{"formula": "Ba2FeIr4Ge3", "sg": "P-4m2, #115", "xc": "PET-OMat-S (machine-learned potential)", "compression modulus [GPa]": 104}